Computed values

SrMnSbAs (#62) by r2SCAN meta-GGA => largest atomic magnetic moment 4.01 Bohr magnetons, saturation magnetisation μ_0M_s 0.00 T, modulus of the electron spin polarization P(E_F) 0.0 %, energy of the lowest non-ferromagnetic order relative to the ferromagnetic state -382.8 meV per magnetic atom
Fe9Co16Si7 (#225) by r2SCAN meta-GGA => largest atomic magnetic moment 3.21 Bohr magnetons, saturation magnetisation μ_0M_s 1.70 T, modulus of the electron spin polarization P(E_F) 53 %, energy of the lowest non-ferromagnetic order relative to the ferromagnetic state 45 meV per magnetic atom
SrMnNiP2 (P4/nmm) by r2SCAN meta-GGA => largest atomic magnetic moment 3.58 Bohr magnetons, saturation magnetisation μ_0M_s 0.00 T, modulus of the electron spin polarization P(E_F) 0.0 %, energy of the lowest non-ferromagnetic order relative to the ferromagnetic state -456 meV per magnetic atom
MnRhPtZn (#216) by r2SCAN meta-GGA => largest atomic magnetic moment 3.93 Bohr magnetons, saturation magnetisation μ_0M_s 0.00 T, modulus of the electron spin polarization P(E_F) 0.0 %, energy of the lowest non-ferromagnetic order relative to the ferromagnetic state -7.2 meV per magnetic atom
MnF2 (Fm-3m) by HSE06+D3 => largest atomic magnetic moment 4.40 Bohr magnetons, saturation magnetisation μ_0M_s 0.00 T, energy of the lowest non-ferromagnetic order relative to the ferromagnetic state -10 meV per magnetic atom; vs experimental value: MnF2 (rutile, P42/mnm): ordered moment 5 μB (for Mn)
Ce2Co2Zn (#64) by r2SCAN meta-GGA (remark: the magnetic order is undecided) => largest atomic magnetic moment 0.31 Bohr magnetons, saturation magnetisation μ_0M_s 0.10 T, modulus of the electron spin polarization P(E_F) 54 %, energy of the lowest non-ferromagnetic order relative to the ferromagnetic state 1 meV per magnetic atom
Mg2VB6 (#166) by DFT (PBE) => largest atomic magnetic moment 1.14 Bohr magnetons, saturation magnetisation μ_0M_s 0.00 T, modulus of the electron spin polarization P(E_F) 0.0 %, energy of the lowest non-ferromagnetic order relative to the ferromagnetic state -10 meV per magnetic atom
Li2CoSnS4 (Pc) by r2SCAN meta-GGA => largest atomic magnetic moment 2.37 Bohr magnetons, saturation magnetisation μ_0M_s 0.00 T, energy of the lowest non-ferromagnetic order relative to the ferromagnetic state -2 meV per magnetic atom